First-principles data

Sr3Zn2Ga4 in C2/m | r2SCAN meta-GGA | Sr-4d N(EF) per eV per Sr atom 0.61 | Zn-3d N(EF) per eV per Zn atom 0.014 | Ga-4s N(EF) per eV per Ga atom 0.020 | Ga-4p N(EF) per eV per Ga atom 0.72
ScNiAl4 in Cmcm | r2SCAN meta-GGA | Drude plasma frequency 4.24 eV | square root of the mean-square Fermi velocity 5.69 ×10⁵ m/s | product of resistivity and mean free path 16.8 ×10⁻¹⁶ Ω m² | plasma frequency along the direction where it is lowest 2.58 eV | ħω_p (max) 5.18 eV | resistivity scaling figure of merit ρλ for the best axis 11.7 ×10⁻¹⁶ Ω m²
GeBr2 in P21/c | HSE06 hybrid DFT | computed band-gap energy 3.47 eV
LaCoTeO6 in P312 | r2SCAN+U | average electron effective mass 4.10 mₑ